Relaxed structures from a DFT study of the aqueous cleavage of the Si-Si bond of SiF2-Si on an edge of a ten-atom cage cut from silicon and capped with H, as on a (100) face (a cluster model of silicon) by NH2O⁻; 3 further explicit waters

They can include metastable forms and fragments. Learned potentials proposed many of the starting structures.

The products' complex (2 F, 22 H, 1 N, 4 O and 10 Si atoms, charge -1, singlet), relaxed in B3LYP-D4 in a continuum of water:
39
pbc="F F F"
F 2.394 -3.154 0.111
Si 1.169 -1.939 0.224
F -0.059 -0.719 0.34
Si 1.879 -0.932 -1.771
Si 0.059 -0.554 -3.201
Si -1.361 1.204 -2.568
Si -0.139 3.175 -2.237
Si 1.467 2.789 -0.577
Si 2.932 1.115 -1.322
Si 0.441 2.301 1.482
Si -1.771 1.503 1.402
Si -2.642 0.759 -0.652
O 0.036 -3.202 0.194
N -1.364 -3.005 0.421
O -1.777 -2.999 3.176
O 0.205 -1.142 3.958
O 1.752 -1.449 1.732
H 2.866 -1.756 -2.534
H 0.549 -0.238 -4.576
H -0.76 -1.795 -3.318
H -2.325 1.421 -3.69
H -1.055 4.278 -1.828
H 0.53 3.59 -3.503
H 2.268 4.036 -0.381
H 3.601 1.633 -2.551
H 4.004 0.921 -0.302
H 0.404 3.585 2.243
H 1.294 1.374 2.269
H -2.641 2.635 1.841
H -3.952 1.448 -0.847
H -2.955 -0.695 -0.578
H -1.626 -2.122 -0.028
H -1.806 -3.745 -0.13
H -1.113 -2.347 3.489
H -1.665 -3.006 2.185
H 0.758 -1.187 3.139
H -1.939 0.432 2.422
H -0.184 -0.255 3.946
H 2.525 -1.958 2.017

An intermediate (2 F, 22 H, 1 N, 4 O and 10 Si atoms, charge -1, singlet), relaxed in B3LYP-D4 in a continuum of water:
39
pbc="F F F"
F 1.011 2.086 0.15
Si -0.187 0.979 0.782
F -1.403 -0.037 1.53
Si -1.789 1.771 -0.768
Si -3.31 0.041 -1.208
Si -2.149 -1.867 -1.941
Si -1.06 -1.307 -3.945
Si 0.475 0.428 -3.563
Si -0.713 2.3 -2.783
Si 2.065 -0.346 -2.016
Si 1.017 -0.9 0.007
Si -0.521 -2.617 -0.421
O 0.143 1.743 2.292
N -0.389 1.244 3.525
O 3.303 -0.728 3.581
O 0.658 -1.227 4.009
O 2.879 1.972 2.907
H -2.538 2.973 -0.284
H -4.121 -0.287 -0.002
H -4.274 0.414 -2.286
H -3.121 -2.968 -2.215
H -0.351 -2.5 -4.49
H -2.062 -0.884 -4.966
H 1.153 0.766 -4.851
H -1.688 2.689 -3.844
H 0.218 3.452 -2.612
H 2.743 -1.53 -2.623
H 3.115 0.691 -1.808
H 2.055 -1.395 0.961
H 0.136 -3.813 -1.027
H -1.172 -3.078 0.838
H 3.075 1.038 3.144
H -0.141 1.972 4.201
H 3.554 -1.174 2.758
H 2.35 -0.972 3.715
H 0.232 -0.328 3.841
H 0.278 -1.816 3.34
H 1.94 1.951 2.625
H -1.41 1.267 3.443

The reactants' complex (2 F, 22 H, 1 N, 4 O and 10 Si atoms, charge -1, singlet), relaxed in B3LYP-D4 in a continuum of water:
39
pbc="F F F"
F -2.398 -0.726 -2.398
Si -1.621 -1.367 -1.12
F -2.68 -2.606 -0.817
Si -1.718 -0.158 0.89
Si 0.198 1.114 1.317
Si 2.114 -0.206 1.012
Si 2.029 -1.922 2.615
Si 0.122 -3.246 2.259
Si -1.782 -1.882 2.491
Si 0.298 -4.222 0.126
Si 0.38 -2.531 -1.508
Si 2.285 -1.235 -1.091
O -0.623 3.956 -1.755
N -1.644 2.954 -1.746
O -0.851 5.332 0.407
O 1.692 2.845 -1.889
O -0.188 0.712 -2.036
H -2.963 0.661 0.946
H 0.163 1.49 2.761
H 0.235 2.367 0.53
H 3.33 0.626 1.25
H 1.986 -1.335 3.984
H 3.251 -2.769 2.519
H 0.072 -4.328 3.285
H -3.02 -2.696 2.343
H -1.774 -1.307 3.865
H -0.85 -5.137 -0.122
H 1.547 -5.034 0.088
H 0.391 -3.116 -2.879
H 3.459 -2.152 -1.043
H 2.532 -0.251 -2.176
H -2.352 3.228 -2.436
H -2.125 3.005 -0.839
H -1.367 6.119 0.182
H -0.84 1.487 -1.959
H 2.039 3.047 -2.769
H 0.767 3.302 -1.849
H -0.764 4.808 -0.47
H 0.669 1.177 -1.97

An intermediate (2 F, 22 H, 1 N, 4 O and 10 Si atoms, charge -1, singlet), relaxed in B3LYP-D4 in a continuum of water:
39
pbc="F F F"
F -1.06 0.574 2.598
Si 0.361 0.393 1.651
F 1.009 -0.577 2.945
Si -0.324 -1.577 0.445
Si -2.655 -1.732 0.202
Si -3.479 0.015 -1.127
Si -2.524 -0.145 -3.265
Si -0.186 -0.043 -3.093
Si 0.517 -1.817 -1.734
Si 0.42 1.974 -2.065
Si -0.484 2.089 0.098
Si -2.813 2.06 -0.198
O 1.986 0.369 0.84
N 2.832 1.511 0.985
O 3.66 -1.802 0.912
O 2.356 -2.908 3.194
O 1.131 1.908 2.776
H 0.061 -2.85 1.142
H -3.053 -3.03 -0.423
H -3.336 -1.685 1.53
H -4.967 -0.065 -1.246
H -2.926 -1.426 -3.916
H -3.028 0.96 -4.131
H 0.415 -0.15 -4.458
H 0.048 -3.095 -2.351
H 2.007 -1.871 -1.746
H 1.912 2.05 -2.016
H -0.022 3.108 -2.932
H -0.2 3.5 0.541
H -3.52 2.256 1.103
H -3.283 3.159 -1.095
H 1.959 2.106 2.2
H 2.905 1.95 0.062
H 3.321 -2.304 1.682
H 3.764 1.152 1.214
H 1.801 -2.1 3.129
H 3.028 -1.048 0.842
H 0.592 2.715 2.794
H 1.772 -3.627 2.91

An intermediate (2 F, 22 H, 1 N, 4 O and 10 Si atoms, charge -1, singlet), relaxed in B3LYP-D4 in a continuum of water:
39
pbc="F F F"
F 1.143 0.538 -2.805
Si -0.23 0.472 -1.749
F -1.229 -0.183 -3.035
Si 0.992 1.389 0.171
Si 0.107 0.89 2.289
Si 0.156 -1.426 2.649
Si 2.416 -2.045 2.792
Si 3.51 -1.494 0.79
Si 3.259 0.8 0.379
Si 2.449 -2.631 -0.962
Si 0.225 -1.903 -1.19
Si -0.788 -2.561 0.827
O -1.704 0.461 -0.61
N -2.944 0.047 -1.108
O -4.37 2.398 -0.758
O -2.05 3.802 -0.749
O -0.699 2.112 -2.251
H 1.046 2.895 0.164
H 0.87 1.534 3.404
H -1.296 1.381 2.428
H -0.526 -1.79 3.93
H 3.066 -1.352 3.944
H 2.541 -3.51 3.05
H 4.953 -1.87 0.896
H 4.018 1.125 -0.868
H 3.938 1.561 1.472
H 2.56 -4.102 -0.712
H 3.227 -2.379 -2.214
H -0.33 -2.899 -2.178
H -0.686 -4.027 1.108
H -2.257 -2.27 0.8
H -2.837 -0.249 -2.094
H -3.292 -0.75 -0.555
H -4.892 2.711 -1.512
H -3.621 0.851 -1.042
H -1.653 3.815 0.135
H -3.561 2.976 -0.741
H -0.024 2.516 -2.814
H -1.485 3.166 -1.283

An intermediate (2 F, 22 H, 1 N, 4 O and 10 Si atoms, charge -1, singlet), relaxed in B3LYP-D4 in a continuum of water:
39
pbc="F F F"
F -0.66 -1.734 3.354
Si 0.404 -1.068 2.192
F 1.662 -1.295 3.256
Si -0.437 -2.537 0.56
Si -2.643 -1.916 0.009
Si -2.92 -0.427 -1.788
Si -1.562 -1.096 -3.577
Si 0.665 -0.95 -2.857
Si 0.901 -2.731 -1.35
Si 1.131 1.232 -2.105
Si -0.262 2.218 -0.468
Si -2.4 1.827 -1.374
O 1.65 -0.613 0.926
N 2.757 0.169 1.281
O 2.103 2.789 1.996
O 0.805 2.049 4.341
O -0.234 0.464 2.37
H -0.562 -3.895 1.178
H -3.394 -3.156 -0.35
H -3.313 -1.366 1.224
H -4.356 -0.546 -2.197
H -1.879 -2.483 -4.027
H -1.81 -0.196 -4.742
H 1.556 -1.262 -4.02
H 0.502 -3.96 -2.104
H 2.326 -2.935 -0.962
H 2.552 1.182 -1.621
H 1.234 1.994 -3.396
H -0.124 3.649 -0.972
H -3.466 2.342 -0.453
H -2.709 2.493 -2.684
H 3.277 -0.277 2.052
H 1.704 2.665 2.89
H 1.322 2.81 1.397
H 3.377 0.228 0.462
H 0.319 1.445 3.729
H 2.497 1.155 1.57
H -0.146 1.07 1.583
H 0.136 2.664 4.677

A reactant or product on its own (2 F, 17 H, 1 N, 1 O and 10 Si atoms, singlet), relaxed in B3LYP-D4 in a continuum of water:
31
pbc="F F F"
N 2.859 -0.888 -1.616
O 1.816 -0.054 -1.051
Si 1.963 1.551 -1.349
F 2.054 1.787 -2.943
F 3.409 2.053 -0.837
Si 0.2 2.684 -0.354
Si 0.278 2.26 1.954
Si -0.414 0.085 2.496
Si 1.105 -1.583 1.811
Si 0.223 -2.928 0.098
Si -0.952 -1.836 -1.619
Si -2.408 -0.184 -0.775
Si -2.534 -0.297 1.565
Si -1.789 1.993 -1.392
H 3.205 -1.424 -0.814
H 2.351 -1.552 -2.209
H 0.468 4.122 -0.633
H 1.662 2.513 2.439
H -0.633 3.235 2.616
H -0.523 0.029 3.984
H 1.319 -2.476 2.987
H 2.427 -1.008 1.456
H -0.759 -3.838 0.753
H 1.297 -3.783 -0.483
H -0.049 -1.284 -2.66
H -1.805 -2.866 -2.281
H -3.766 -0.426 -1.346
H -3.025 -1.642 1.977
H -3.499 0.72 2.068
H -2.859 2.94 -0.975
H -1.62 2.101 -2.867
